gas-phase dissociative electron attachment e⁻ + Pd(allyl)(NH2) → Pd(allyl) + NH2⁻
functional: CCSD(T)//ωB97X-D3(BJ)
remark: not checked against measurements
0 K thermochemical threshold energy: 2.41 eV

gas-phase ion-pair formation e⁻ + WPhF5 → WF5⁻ + Ph⁺ + e⁻
functional: ωB97M-V//ωB97X-D3(BJ)
remark: not checked against measurements; far from the other functionals
0 K thermochemical threshold energy: 8.11 eV

the gas-phase dissociative electron attachment e⁻ + SiF3(NMe2) → SiF2(NMe2)⁻ + F
functional: ωB97M-V//ωB97X-D3(BJ)
remark: not checked against measurements
0 K thermochemical threshold energy: 5.11 eV

gas-phase ion-pair formation e⁻ + GeMe3(NH2) → GeMe3⁺ + NH2⁻ + e⁻
functional: ωB97M-V//ωB97X-D3(BJ)
remark: not checked against measurements
0 K thermochemical threshold energy: 9.35 eV

dissociative electron capture by gaseous SiBr3I to give SiBr2I + Br⁻
functional: B2GP-PLYP-D3(BJ)//ωB97X-D3(BJ)
remark: not checked against measurements
0 K thermochemical threshold energy: 0.41 eV

the gas-phase dissociative ionization e⁻ + Ir(PF3)4 → Ir(PF3)3 + PF3⁺ + 2 e⁻
functional: ωB97M-V//ωB97X-D3(BJ)
remark: not checked against measurements
0 K thermochemical threshold energy: 13.15 eV

gas-phase dissociative ionization e⁻ + SiMe(OMe)2 → Si(OMe)2 + CH3⁺ + 2 e⁻
functional: CCSD(T)//ωB97X-D3(BJ)
remark: not checked against measurements
0 K thermochemical threshold energy: 11.46 eV

gas-phase ion-pair formation e⁻ + Nb(NEt2) → Nb⁻ + NEt2⁺ (rearranged) + e⁻
functional: ωB97M-V//ωB97X-D3(BJ)
remark: not checked against measurements; an atom's spin-orbit lowering may be too small
0 K thermochemical threshold energy: 7.68 eV

electron-induced loss of a singly charged hydrogen cation from gas-phase TaHF leaving neutral TaF and 2 free electrons
functional: PBE0-D3(BJ)//ωB97X-D3(BJ)
remark: not checked against measurements; a ground state's spin is unsure
0 K thermochemical threshold energy: 16.55 eV

electron-induced cleavage of a free Co(CO)(NO)(PH3) molecule into neutral Co(CO)(PH3), the NO⁺ fragment ion and 2 outgoing electrons
functional: B2GP-PLYP-D3(BJ)//ωB97X-D3(BJ)
remark: not checked against measurements; the double hybrid and the other functionals disagree; spin-contaminated
0 K thermochemical threshold energy: 10.11 eV

gas-phase dissociative electron attachment e⁻ + Me2NNH2 → CH3NNH2 + CH3⁻, parent molecule: 1,1-dimethylhydrazine
functional: r²SCAN-D4//ωB97X-D3(BJ)
remark: not checked against measurements
0 K thermochemical threshold energy: 2.43 eV

Sr⁺ + S⁻ ion-pair channel in gas-phase electron–SrS collisions
functional: B2GP-PLYP-D3(BJ)//ωB97X-D3(BJ)
remark: not checked against measurements
0 K thermochemical threshold energy: 7.15 eV

the gas-phase dissociative electron attachment e⁻ + Ti(NMe2)(OH)2 → Ti(NMe2)(OH)⁻ + OH
functional: CCSD(T)//ωB97X-D3(BJ)
remark: not checked against measurements; spin-contaminated
0 K thermochemical threshold energy: 4.98 eV

gas-phase dissociative ionization e⁻ + WOF4(NHMe2) → WF4(NHMe2) + O⁺ + 2 e⁻
functional: B2GP-PLYP-D3(BJ)//ωB97X-D3(BJ)
remark: not checked against measurements
0 K thermochemical threshold energy: 21.13 eV

gas-phase dissociative electron attachment e⁻ + SiMe3(NHtBu) → SiMe3 + NHtBu⁻
functional: PBE0-D3(BJ)//ωB97X-D3(BJ)
remark: not checked against measurements
0 K thermochemical threshold energy: 3.54 eV

electron-induced loss of a singly charged iodine cation from gas-phase WI5 leaving neutral WI4 and 2 free electrons
functional: ωB97M-V//ωB97X-D3(BJ)
remark: not checked against measurements; includes a large, rough spin-orbit shift
0 K thermochemical threshold energy: 11.26 eV

electron-impact cracking of CCl2Br2 gas to CCl2Br⁺ + Br + 2e⁻
functional: B2GP-PLYP-D3(BJ)//ωB97X-D3(BJ)
remark: this method's mean absolute error is over its lab check's limit
0 K thermochemical threshold energy: 10.12 eV

gas-phase dissociative ionization e⁻ + Mg(NH2)(NEtMe) → Mg(NEtMe) + NH2⁺ + 2 e⁻
functional: CCSD(T)//ωB97X-D3(BJ)
remark: not checked against measurements
0 K thermochemical threshold energy: 14.78 eV

gas-phase dissociative electron attachment e⁻ + HfEt(NMe2)2 → Hf(NMe2)2⁻ + C2H5
functional: r²SCAN-D4//ωB97X-D3(BJ)
remark: not checked against measurements
0 K thermochemical threshold energy: 2.66 eV

the gas-phase dissociative electron attachment e⁻ + InMe2(SiMe3) → InMe2⁻ + SiMe3
functional: B2GP-PLYP-D3(BJ)//ωB97X-D3(BJ)
remark: not checked against measurements
0 K thermochemical threshold energy: 1.42 eV

gas-phase ion-pair formation e⁻ + ZnMe(O2CH) → ZnMe⁺ + O2CH⁻ + e⁻
functional: r²SCAN-D4//ωB97X-D3(BJ)
remark: not checked against measurements
0 K thermochemical threshold energy: 8.56 eV

NH⁻ formation from gaseous HNSi by electron-induced ion-pair dissociation with loss of Si⁺, parent molecule: iminosilylene
functional: CCSD(T)//ωB97X-D3(BJ)
remark: not checked against measurements
0 K thermochemical threshold energy: 14.30 eV

gas-phase dissociative ionization e⁻ + Rh(OMe)3 → Rh(OMe)2⁺ (rearranged) + OCH3 + 2 e⁻
functional: B2GP-PLYP-D3(BJ)//ωB97X-D3(BJ)
remark: not checked against measurements
0 K thermochemical threshold energy: 9.33 eV

gas-phase dissociative ionization e⁻ + InCl3(thf) → InCl2(thf) + Cl⁺ + 2 e⁻, thf: tetrahydrofuran
functional: ωB97M-V//ωB97X-D3(BJ)
remark: not checked against measurements
0 K thermochemical threshold energy: 17.00 eV